DFT results

We ran r2SCAN meta-GGA on α-Ga2O3 (R-3c) with Ge on 6.25% of the Ga sites (2.6×10²¹ cm⁻³) (periodic array of neutral dopants, at the undoped r2SCAN lattice, no spin-orbit coupling) (remark: the same calculation in HSE06 missed its lab check) and found that its calculated host band gap change from the same number of free electrons alone (jellium countercharge, no dopant atoms) is -0.038 eV, its electron optical effective mass (undoped host, same electron concentration, jellium background) is 0.536 m_e and its unscreened plasma energy ħω_p of the undoped host at the same electron density in jellium is 2.58 eV. We ran TASK on r2SCAN+rVV10 geometries on HfS2:Cl (space group P-3m1) with Cl substituting 2.08% of S, [Cl_S] = 6.2×10²⁰ cm⁻³ (layered bulk crystal, periodic neutral dopants, pristine r2SCAN+rVV10 cell, no SOC) (remark: the same calculation in HSE06 missed its lab check) and found that its calculated host band gap change from the same number of free electrons alone (jellium countercharge, no dopant atoms) is 0.003 eV, its electron optical effective mass (undoped host, same electron concentration, jellium background) is 0.704 m_e and its unscreened plasma energy ħω_p of the undoped host at the same electron density in jellium is 1.10 eV. When GaAlAs2 (P-4m2) with Be on 3.12% of the Ga sites (3.4×10²⁰ cm⁻³) (ordered alloy, periodic array of neutral dopants, at the undoped r2SCAN lattice, no spin-orbit coupling) is calculated with TASK on r2SCAN geometries (remark: the same calculation in HSE06 missed its lab check), the calculated energy gap change of the dopant-free host with an equal number of holes in a homogeneous neutralizing background is 0.007 eV, the optical effective mass m*_opt of the dopant-free host with as many holes and a uniform neutralizing background is 0.465 m_e and the unscreened intraband plasma energy ħω_p of the undoped host cell charged with an equal number of holes in jellium is 1.01 eV. When GaSb (F-43m) with Be on 3.12% of the Ga sites (5.5×10²⁰ cm⁻³) (periodic array of neutral dopants, at the undoped r2SCAN+rVV10 lattice, no spin-orbit coupling) is calculated with TASK on r2SCAN geometries (remark: the same calculation in HSE06 missed its lab check), the calculated energy gap change of the dopant-free host with an equal number of holes in a homogeneous neutralizing background is 0.001 eV, the upward shift of the absorption onset energy (pristine host, same hole density, uniform neutralising background) is 0.505 eV, the optical effective mass m*_opt of the dopant-free host with as many holes and a uniform neutralizing background is 0.307 m_e and the unscreened intraband plasma energy ħω_p of the undoped host cell charged with an equal number of holes in jellium is 1.57 eV. When C-substituted BP (F-43m, 1.56% C occupancy on the P site, 6.7×10²⁰ cm⁻³) (neutral dopants on a regular lattice, r2SCAN cell of the dopant-free crystal, SOC off) is calculated with r2SCAN meta-GGA (remark: the same calculation in HSE06 missed its lab check), the calculated energy gap change of the dopant-free host with an equal number of holes in a homogeneous neutralizing background is 0.010 eV, the optical effective mass m*_opt of the dopant-free host with as many holes and a uniform neutralizing background is 0.395 m_e and the unscreened intraband plasma energy ħω_p of the undoped host cell charged with an equal number of holes in jellium is 1.53 eV. We ran LAK on r2SCAN geometries on Fd-3m Ge with [Be_Ge] = 1.4×10²¹ cm⁻³ (3.12% of lattice sites) (non-SOC calculation, ordered array of neutral impurities, host at its undoped r2SCAN lattice constants, conduction band edge defined at L) (remark: the same calculation in HSE06 missed its lab check) and found that its calculated energy gap change of the dopant-free host with an equal number of holes in a homogeneous neutralizing background is 0.014 eV, its upward shift of the absorption onset energy (pristine host, same hole density, uniform neutralising background) is 1.207 eV, its optical effective mass m*_opt of the dopant-free host with as many holes and a uniform neutralizing background is 0.375 m_e and its unscreened intraband plasma energy ħω_p of the undoped host cell charged with an equal number of holes in jellium is 3.17 eV. When Te-substituted AlP (F-43m, 3.12% Te occupancy on the P site, 7.6×10²⁰ cm⁻³) (neutral dopants on a regular lattice, r2SCAN cell of the dopant-free crystal, SOC off) is calculated with HSE06 on r2SCAN geometries (remark: this method missed its lab check), the calculated host band gap change from the same number of free electrons alone (jellium countercharge, no dopant atoms) is -0.039 eV, the electron optical effective mass (undoped host, same electron concentration, jellium background) is 0.403 m_e and the unscreened plasma energy ħω_p of the undoped host at the same electron density in jellium is 1.61 eV. When Ca-substituted InP (F-43m, 1.56% Ca occupancy on the In site, 3.1×10²⁰ cm⁻³) (periodically repeated neutral impurity, at the pure host's r2SCAN+rVV10 lattice constants, SOC not included) is calculated with r2SCAN meta-GGA (remark: the same calculation in HSE06 missed its lab check), the calculated energy gap change of the dopant-free host with an equal number of holes in a homogeneous neutralizing background is 0.006 eV, the upward shift of the absorption onset energy (pristine host, same hole density, uniform neutralising background) is 0.219 eV, the optical effective mass m*_opt of the dopant-free host with as many holes and a uniform neutralizing background is 0.497 m_e and the unscreened intraband plasma energy ħω_p of the undoped host cell charged with an equal number of holes in jellium is 0.922 eV. We ran LAK on r2SCAN geometries on c-Ge (Fd-3m) at a substitutional Mg doping level of 3.4×10²⁰ cm⁻³ (atomic fraction 0.781%) (non-SOC calculation, ordered array of neutral impurities, host at its undoped r2SCAN lattice constants, conduction band edge defined at L) (remark: the same calculation in HSE06 missed its lab check) and found that its calculated energy gap change of the dopant-free host with an equal number of holes in a homogeneous neutralizing background is 0.003 eV, its upward shift of the absorption onset energy (pristine host, same hole density, uniform neutralising background) is 0.581 eV, its optical effective mass m*_opt of the dopant-free host with as many holes and a uniform neutralizing background is 0.297 m_e and its unscreened intraband plasma energy ħω_p of the undoped host cell charged with an equal number of holes in jellium is 1.78 eV. When Cl-doped rutile GeO2 (P42/mnm) with 3.12% of the O sites substituted (2.2×10²¹ cm⁻³) (neutral dopants on a regular lattice, r2SCAN cell of the dopant-free crystal, SOC off) is calculated with TASK on r2SCAN geometries (remark: the same calculation in HSE06 missed its lab check), the calculated host band gap change from the same number of free electrons alone (jellium countercharge, no dopant atoms) is -0.020 eV, the upward shift of the absorption onset energy (pristine host, same electron density, uniform neutralising background) is 1.791 eV, the electron optical effective mass (undoped host, same electron concentration, jellium background) is 0.559 m_e and the unscreened plasma energy ħω_p of the undoped host at the same electron density in jellium is 2.35 eV. When InGaZnO4 (space group R3m) with 6.25% Ta substitution on the Zn sublattice (7.7×10²⁰ cm⁻³) (crystalline, Ga and Zn in distinct layers, ordered neutral dopants, lattice constants fixed at pristine r2SCAN values, dopant site symmetry m, SOC neglected) is calculated with TASK on r2SCAN geometries (remark: the same calculation in HSE06 missed its lab check), the calculated host band gap change from the same number of free electrons alone (jellium countercharge, no dopant atoms) is -0.054 eV, the upward shift of the absorption onset energy (pristine host, same electron density, uniform neutralising background) is 1.639 eV, the electron optical effective mass (undoped host, same electron concentration, jellium background) is 0.603 m_e and the unscreened plasma energy ħω_p of the undoped host at the same electron density in jellium is 2.29 eV. We ran TASK on r2SCAN geometries on ZnTe:Cu (F-43m, [Cu] = 1.1×10²¹ cm⁻³, 6.25% of the Zn sublattice) (periodically repeated neutral impurity, at the pure host's r2SCAN+rVV10 lattice constants, SOC not included) (remark: the same calculation in HSE06 missed its lab check) and found that its calculated energy gap change of the dopant-free host with an equal number of holes in a homogeneous neutralizing background is 0.024 eV, its upward shift of the absorption onset energy (pristine host, same hole density, uniform neutralising background) is 0.474 eV, its optical effective mass m*_opt of the dopant-free host with as many holes and a uniform neutralizing background is 0.542 m_e and its unscreened intraband plasma energy ħω_p of the undoped host cell charged with an equal number of holes in jellium is 1.68 eV. We ran HSE06 on r2SCAN geometries on AlAs:Be (F-43m, [Be] = 1.4×10²¹ cm⁻³, 6.25% of the Al sublattice) (neutral dopants on a regular lattice, r2SCAN cell of the dopant-free crystal, SOC off) (remark: this method missed its lab check) and found that its calculated energy gap change of the dopant-free host with an equal number of holes in a homogeneous neutralizing background is 0.020 eV, its optical effective mass m*_opt of the dopant-free host with as many holes and a uniform neutralizing background is 0.554 m_e and its unscreened intraband plasma energy ħω_p of the undoped host cell charged with an equal number of holes in jellium is 1.84 eV. We ran HSE06 on r2SCAN geometries on InAlP2 (P-4m2) with S on 3.12% of the P sites (6.8×10²⁰ cm⁻³) (ordered alloy, periodic array of neutral dopants, at the undoped r2SCAN lattice, no spin-orbit coupling) (remark: this method missed its lab check) and found that its calculated host band gap change from the same number of free electrons alone (jellium countercharge, no dopant atoms) is -0.042 eV. When rutile GeO2 (P42/mnm) with H on 2.08% of the O sites (1.5×10²¹ cm⁻³) (periodic array of neutral dopants, at the undoped r2SCAN lattice, no spin-orbit coupling) is calculated with r2SCAN meta-GGA (remark: the same calculation in HSE06 missed its lab check), the calculated host band gap change from the same number of free electrons alone (jellium countercharge, no dopant atoms) is 0.002 eV, the upward shift of the absorption onset energy (pristine host, same electron density, uniform neutralising background) is 1.526 eV, the electron optical effective mass (undoped host, same electron concentration, jellium background) is 0.491 m_e and the unscreened plasma energy ħω_p of the undoped host at the same electron density in jellium is 2.05 eV. When BAs:Si (F-43m, [Si] = 1.1×10²¹ cm⁻³, 3.12% of the As sublattice) (neutral dopants on a regular lattice, r2SCAN cell of the dopant-free crystal, SOC off) is calculated with r2SCAN meta-GGA (remark: the same calculation in HSE06 missed its lab check), the calculated energy gap change of the dopant-free host with an equal number of holes in a homogeneous neutralizing background is 0.019 eV, the optical effective mass m*_opt of the dopant-free host with as many holes and a uniform neutralizing background is 0.348 m_e and the unscreened intraband plasma energy ħω_p of the undoped host cell charged with an equal number of holes in jellium is 2.13 eV.